Computed values

FrLiZnSe2 [I-4m2] was studied in hybrid DFT (HSE06), where its calculated band-gap energy equals 2.85 eV. a Ta4WRu(110) slab [P4/mmm] (6.8 Å film) was studied in DFT (r2SCAN), where its D(E) averaged from about 0.2 eV below to about 0.2 eV above E_F equals 1.009 states/eV per atom.